r2SCAN with semicore states gives an O atom (bonded to 1 In and 3 Zn at 2.01 to 2.14 Å) in amorphous In-Ga-Zn-O (In:Ga:Zn = 5:1:3) (quenched, defect-free, sample ID 2) (remark: such values missed their lab check; a learned potential made the glass) a ¹⁷O quadrupolar coupling constant C_Q of 2.55 MHz.

ωB97M-V/SMD//B3LYP-D4 predicts that the aqueous cleavage of the In-O bond of [In(OH)3-OSi(OH)3]⁻ (a cluster model of a silicate of In) by HF (3 further explicit waters, etchant at 1 mol/L, a path on which the metal first binds the new group) (remark: this method missed its lab check; the change with temperature is unreliable; the metal has fewer neighbors than in many solids, so may react far more easily than its film; the metal may hold too few waters; ωB97M-V's barriers on metals are below measured ones; forms with a further bridge, which can be much lower, were left out) has an activation free energy at 80 °C (largest rise from the reactants or any earlier minimum) of 40.9 kJ/mol and a common logarithm of the transition-state theory (TST) rate per bond per second in 1 molar etchant at 80 °C of 6.8.

LAK on r2SCAN geometries predicts that GaAs (space group F-43m) doped with 8.1×10²⁰ cm⁻³ Be occupying 3.7% of the Ga sublattice (neutral dopants in a periodic supercell, undoped r2SCAN lattice parameters, without SOC) (remark: not checked against measurements) has an E_V − E_F of 0.243 eV and a depth of the Fermi level below the CBM of 1.666 eV.

rev-vdW-DF2//r2SCAN+rVV10 gives the etch step (*Ge)GeF3 + HF(g) + HF(g) → *GeH + GeF4(g) + HF(g) (HF breaking the last Ge-Ge back bond, with a second HF as the proton's relay; once the site has reacted with 2 HF) on Ge(100)-(2×1), with one H on each dimer atom (1.28 nm² cell) (remark: not checked against measurements) a co-adsorption energy of the two reactant molecules (negative if bound) of -0.76 eV and a reaction energy from separated reactants to separated products at the most favorable site found of 0.58 eV.

PBE0-D3(BJ) gives the gas-phase reaction CHCCHCCCHCHO → CHCCHCCCH + HCO (remark: not checked against measurements) a ΔH_298K of reaction of 339.2 kJ/mol and a Δ_rS(298 K, 1 bar) of 192 J/(mol K).

DD-r2SCAN gives the (P_Si + v_Si) complex in β-N4Si3 (minimum-energy configuration at every charge state) (remark: not checked against measurements) a P_min (q = -3, E_F at VBM), lowest principal value of the elastic dipole tensor P_ij (P > 0 for expansion) of -5.0 eV, a middle principal elastic dipole moment at charge -3, Fermi level at VBM (sign convention: positive expands the crystal) of 5.8 eV and a highest elastic dipole principal value for the defect with charge -3, Fermi level at the top of the valence band (expansion positive) of 14.9 eV.

transition-state theory on r2SCAN+rVV10 gives the reaction Ru(EtCp)2 → C14H17Ru* + H* (by C-H scission; Ru(EtCp)2 = bis(ethylcyclopentadienyl)ruthenium) at a full inhibitor layer of 2,2,6,6-tetramethyl-3,5-heptanedione (enol) (bound by Hthd → C11H19O2* + ½ H2; 1.3 per nm²), less one molecule per cell, on bare Cu(111) (1.48 nm² cell, gas at 10 Pa) (remark: not checked against measurements; an unconfirmed saddle; assumes that the H is carried off; no path to this product was searched; the inhibitors move aside, over an unknown barrier; with estimated vibrations) a common logarithm of the net per-site reaction rate in s⁻¹ at 150 °C, competition from other reactions ignored of -2.8, a common logarithm of the net per-site reaction rate in s⁻¹ at 250 °C, competition from other reactions ignored of -2.4 and a common logarithm of the net per-site reaction rate in s⁻¹ at 350 °C, competition from other reactions ignored of -2.0.

r2SCAN+rVV10 gives TaF5 adsorbate on a clean NiAl(110) substrate (molecularly adsorbed at 1.08 per nm²) a surface deformation energy of 0.19 eV, an energy cost of distorting the adsorbate from its free geometry to its adsorbed geometry of 3.51 eV, a ΔE_int of the deformed adsorbate and slab of -5.40 eV, a dispersion component of the adsorption energy from the nonlocal correlation functional of -0.39 eV, a ZPE change on adsorption of 0.02 eV and an ω_max of the adsorbate (harmonic) of 680 cm⁻¹.